Calculated properties

1. Ca5La2O8 in Immm: DFT-r2SCAN shear modulus G 57 GPa, modulus of elasticity in tension 144 GPa
2. Cs2Hf12N15 in C2/m: DFT-r2SCAN shear modulus G 71 GPa, modulus of elasticity in tension 183 GPa
3. Sc2Ti5O13 in Cmcm: DFT-r2SCAN shear modulus G 68 GPa, modulus of elasticity in tension 183 GPa
4. BiIF2 in P-3m1: r²SCAN+rVV10 shear modulus G 22 GPa, modulus of elasticity in tension 58 GPa